DFT results

| Formula | Case | Functional | Remark | Average change in aluminum 2p binding energy from its perfect-crystal value for 2 atoms 2.7 Å from the defect center (initial-state approximation) [eV] | Al 2p binding energy shift relative to defect-free bulk in the initial-state approximation (single atom 2.8 Å from the defect centre) [eV] | Al 2p binding energy shift relative to defect-free bulk in the initial-state approximation (single atom 3.5 Å from the defect centre) [eV] | Al 2p binding energy shift relative to defect-free bulk in the initial-state approximation (single atom 3.8 Å from the defect centre) [eV] | Al 2p binding energy shift relative to defect-free bulk in the initial-state approximation (single atom 4.1 Å from the defect centre) [eV] | Average change in aluminum 2p binding energy from its perfect-crystal value for 2 atoms 4.4 Å from the defect center (initial-state approximation) [eV] |
|---|---|---|---|---|---|---|---|---|---|
| Al1 N1 | Sc-for-Al substitution adjacent to a Ti-for-Al substitution, q = +1 | r²SCAN | such values missed their lab check, which had only other elements | 0.52 | 0.58 | 0.57 | 0.72 | 0.53 | 0.56 |